## aluminum nitride, vacancy on the Al sublattice complexed with Ge at the Al position, charge -1, spin 1/2, about Cs symmetry, nucleus: N with 4 Al at 1.89 to 1.91 Å, 2.87 Å from the atom with the most spin
HSE06 results
isotropic ¹⁴N hyperfine coupling a: 4.17 MHz
axial ¹⁴N hyperfine coupling b (A∥ = a + 2b): 2.11 MHz
quadrupole coupling eQVzz/h of ¹⁴N: 0.10 MHz
net spin on the atom (in its Voronoi cell): 0.036 electrons
net s spin on the atom (in its PAW sphere): 0.002 electrons
net p spin on the atom (in its PAW sphere): 0.026 electrons

## gallium nitride, Mo interstitial, charge +3, spin 3/2, about Cs symmetry, nucleus: N with 4 Ga at 2.02 to 2.07 Å and 1 Mo at 2.19 Å, 2.19 Å from the atom with the most spin, mean of 2 alike
r2SCAN on HSE06 geometries results
remark: in a test radical the isotropic part was over 25% off the all-electron value
isotropic ¹⁴N hyperfine coupling a: 3.56 MHz
axial ¹⁴N hyperfine coupling b (A∥ = a + 2b): -0.87 MHz